First-principles data

Within Boltzmann equation in r2SCAN, with Se's mass set to 32.1, ZnBe3Se4 (R3m) (temperature: 300, mass of: Se, mass: 32.1) is found to have a mean lattice thermal conductivity at 300 K by the Boltzmann equation in r2SCAN, with one element's mass changed of 26.65 W/(m K), a lattice thermal conductivity in its best direction at 300 K by the Boltzmann equation in r2SCAN, with one element's mass changed of 32.18 W/(m K), a lattice thermal conductivity in its worst direction at 300 K by the Boltzmann equation in r2SCAN, with one element's mass changed of 15.61 W/(m K), a ratio of the best direction's lattice thermal conductivity to the worst's at 300 K by the Boltzmann equation in r2SCAN, with one element's mass changed of 2.06, a mean lattice thermal conductivity with one isotope of each element at 300 K by the Boltzmann equation in r2SCAN, with one element's mass changed of 28.94 W/(m K) and a mean width of the phonons, as a share of their frequency, at 300 K by the Boltzmann equation in r2SCAN, with one element's mass changed of 0.60 %.